{"compound": "AlCuPdSr", "space_group": "#160", "method": "DFT (r2SCAN)", "(ρλ)_max (worst transport axis) [×10⁻¹⁶ Ω m²]": 35.8}
{"compound": "AlAgSc2", "space_group": "#123", "method": "DFT (r2SCAN)", "heat of formation [eV atom⁻¹]": -0.37}
{"compound": "C16H28O2S2Si4", "space_group": "P-1", "method": "hybrid DFT (HSE06)", "computed bandgap energy [eV]": 4.76}
{"compound": "C8H7F3O6PbS", "space_group": "#2", "method": "hybrid DFT (HSE06)", "computed minimum direct energy gap [eV]": 3.35, "computed band gap with SOC [eV]": 3.27, "computed SOC-corrected minimum direct gap [eV]": 3.33}
{"compound": "Am3Mg2Sb3O14", "space_group": "#166", "method": "DFT (r2SCAN)", "number of electrons in occupied 5p states per Sb atom": 1.1, "occupied Sb 5p band center relative to the valence band maximum [eV]": -7.05, "number of electrons in occupied 2p states per O atom": 5.0, "occupied O 2p band center relative to the valence band maximum [eV]": -4.62}
{"compound": "CuZr2Sc", "space_group": "#99", "method": "DFT (r2SCAN)", "C11 [GPa]": 156, "C12 [GPa]": 43.9, "C13 [GPa]": 69.0, "C33 [GPa]": 126, "C44 [GPa]": 56.3, "C66 [GPa]": 32.7}
{"compound": "FeCuI2Cl2", "space_group": "#1", "method": "r2SCAN+U+rVV10", "electron effective mass [m_0]": 17.00}
{"compound": "LiCdSb", "space_group": "F-43m", "system": "121Sb Mössbauer spectrum", "method": "r2SCAN+rVV10", "δIS (Sb, rel. to InSb) [mm/s]": 1.30, "nuclear quadrupole coupling constant of antimony [mm/s]": 0.00}
{"compound": "AgPd5P2", "space_group": "#71", "method": "DFT (r2SCAN)", "CIELAB lightness L*": 78, "colour parameter a*": 1, "b* (CIELAB color)": 9, "C*": 10}
{"compound": "AuY3N", "space_group": "#63", "method": "DFT (r2SCAN)", "remark": "metallic, and in good metals electrons carry most of the heat", "ratio of bulk modulus to shear modulus": 2.23, "vl [km/s]": 4.50, "transverse elastic wave velocity vt [km/s]": 2.38, "average elastic wave velocity vm [km/s]": 2.66, "characteristic Debye temperature Θ [K]": 285, "minimum lattice thermal conductivity κ_min [W/m-K]": 0.67}
{"compound": "AlIn3Zr4", "space_group": "#123", "method": "DFT (r2SCAN)", "Zr-4d N(EF) per eV per Zr atom": 0.91, "In-5s N(EF) per eV per In atom": 0.023, "In-5p N(EF) per eV per In atom": 0.19, "Al-3p N(EF) per eV per Al atom": 0.19}
{"compound": "Co4Y5", "space_group": "#12", "method": "DFT (r2SCAN)", "Y-4d N(EF) per eV per Y atom": 0.52, "Co-3d N(EF) per eV per Co atom": 0.37}